DFT results

Task: estimate the r²SCAN result for a Ga atom (with a share of the trapped electrons; neighbours O at 1.84, 1.88 and 1.89 Å; nearest metal In at 2.63 Å; 2.2 Å from the defect) at an O vacancy holding one H (charge -1; as H on metal; the missing O was bonded to 1 In and 3 Ga; nearest metals Ga at 2.0 Å, Ga at 2.2 Å, Ga at 2.5 Å, In at 2.5 Å and In at 2.9 Å) in amorphous InGaZnO4 (remark: not checked against measurements; a learned potential made the glass; metals trap two of the electrons, and in HSE06 such forms are almost never as stable as charge +1; without the cell's charged background, about 0.2 eV higher per unit of positive charge; with the core hole its sign may differ).
Answer: initial-state Ga 1s binding-energy shift (relative to its element's mean in the defect-free film) 0.17 eV and initial-state Ga 1s binding-energy shift (relative to the same atom without the defect) 0.06 eV